First-principles data

We ran RPBE on Zn at the Σ7 (0001) twist GB in hcp Ru (one segregated atom for every 1.33 nm² of boundary) (remark: the same calculation in r2SCAN missed its lab check) and found that its segregation energy from a substitutional site in bulk Ru (negative if bound) (most stable site) is -0.62 eV.